First-principles data

Crystal, System, Theory, Remark, Result
otherwise adsorbate-free GaN(10-10) surface, "reaction H2(g) + CH3* → H* + CH4(g) (exchange with a surface group; the molecule's H atom bonds to the surface group's C atom, and the rest of the molecule stays on the surface) at a surface Ga atom, neighbouring N atom carrying H, lateral cell area 1.32 nm²", transition-state theory on HSE06-D3(BJ)//r²SCAN+rVV10, not checked against measurements, "decadic logarithm of the rate per available site in 1/s, from the gas phase over the barrier, at 1 Torr and 700 °C -2.1; decadic logarithm of the rate per available site in 1/s, from the gas phase over the barrier, at 1 Torr and 900 °C -1.2; decadic logarithm of the rate per available site in 1/s, from the gas phase over the barrier, at 1 Torr and 1100 °C -0.5"
isolated neutral Se–In atom pair, "lowest electronic state found, relative to the separated-atom limit", scalar-relativistic r²SCAN, not checked against measurements, pair potential V(r) at r = 1.4 Å 30.40 eV; pair potential V(r) at r = 1.5 Å 18.89 eV; pair potential V(r) at r = 1.6 Å 11.11 eV; pair potential V(r) at r = 1.8 Å 2.330 eV; pair potential V(r) at r = 2 Å -1.472 eV; pair potential V(r) at r = 2.2 Å -2.859 eV
substitutional sulfur impurity on a host site 2.2 Å below the stepped (211) face of rhodium, optimized geometry has S off its nominal site, rev-vdW-DF2, "this method missed its lab check on pure metals; metastable, as the impurity lies over 1 eV lower away from the site", ΔE for host + H2S(g) → host with S replacing one Rh + H2(g) + Rh(s) 0.47 eV
Mg_Al at the Σ5 (210)[001] STGB in L1₂ Al3Sc, "Al-site substitution, d = 2.9 Å from the GB plane, GB area per solute 1.12 nm²", DFT-r2SCAN, not checked against measurements, E_seg relative to a substitutional site in bulk Al3Sc (negative if bound) -0.19 eV
hydrolysis of the Zr–N bond by liquid water in the ZrF3-NHZr(OH)3 cluster model of an oxidized zirconium nitride surface, "microsolvated by 3 additional waters, hydrolysis in pure water", ωB97M-V/SMD//B3LYP-D4, "this method missed its lab check; the change with temperature is unreliable; the metal has fewer neighbors than in many solids, so may react far more easily than its film; the metal may hold too few waters; ωB97M-V's barriers on metals are below measured ones; forms with a further bridge, which can be much lower, were left out", "Gibbs free energy of activation ΔG‡ at 80 °C for the greatest climb from the reactants or any previously reached minimum 77.8 kJ mol⁻¹; log₁₀(k_TST/s⁻¹) per bond (pure H₂O, 80 °C) 1.4; Gibbs free energy of activation ΔG‡ at 160 °C for the greatest climb from the reactants or any previously reached minimum 78.3 kJ mol⁻¹; log₁₀(k_TST/s⁻¹) per bond (pure H₂O, 160 °C) 3.5"
"a 6-atom Ni cluster on Ru(0001), with a quarter layer of O in hcp hollows (2×2)", lowest flat-lying form, r²SCAN+rVV10, the program warned about an electronic state; the slab's magnetism may be an artefact, closest Ni···Ni contact within the cluster 2.39 angstrom; shortest interatomic distance to O in the surface 1.98 angstrom; Q_Bader of the cluster 0.88 e; Σm_Hirshfeld over the cluster atoms (spin only) 4.2 Bohr magnetons; cluster adhesion energy referenced to the unrelaxed gas-phase cluster in its supported shape (positive means bound) 12.23 eV
InGaZnO4 in the amorphous state, "In atom (bonded to 5 O at 2.09 to 2.22 Å), defect-free, melt-quenched sample 4", HSE06 on r²SCAN geometries, "such values missed their lab check, which had only other elements; a learned potential made the glass; the sign means little, as η is near 1", C_Q(¹¹⁵In) -122 MHz
the reaction CHC* → CH* + C* on Ni-terminated δ-Ni2Si(100) (axes b < a < c), -, optB88-vdW//rev-vdW-DF2, not checked against measurements, "energy change of the surface reaction, each species adsorbed on its own 0.89 eV"
an O vacancy in a stack of orthorhombic Hf0.5Zr0.5O2 between TiN(111) electrodes, "1.1 Å from the electrode's outer plane at interface 1, at a site bonded to 3 Ti + 1 Zr, 6.3×10¹³ per cm²", DFT-r2SCAN, one site in one model; the oxide holds a little charge at the Fermi level; only its sign was checked against measurements, "change in n-type Schottky barrier height, ΔSBH_n (positive with rising EWF) -0.02 eV"
V_O near the a-Al2O3/bixbyite-In2O3(001) interface, "a-Al2O3 side, 1.9 Å from interface 2, site with 3 Al nearest neighbors", DFT-HSE06, one site in one model, M_tot (spin) for charge state +2 0.00 Bohr magnetons; shortest Al-Al distance across the vacancy in charge state +2 3.00 angstrom
complex formed between CH3CH2OH and Si(OCH3)(OSiH3)3 in the gas phase before they react to yield Si(OH)(OSiH3)3 and CH3CH2OCH3, singlet; second reactant: a molecular model of a methoxy group; surface modeled: silica, ωB97X-D3(BJ), -, distance between the C and O atoms that become bonded in the reaction 3.78 angstrom; Mayer bond order of the C–O bond formed in the reaction 0.00
gaseous Ga(acac)⁻, "doublet, anion of: (acetylacetonato)gallium", ωB97X-D3(BJ), -, zero-point vibrational energy 2.983 eV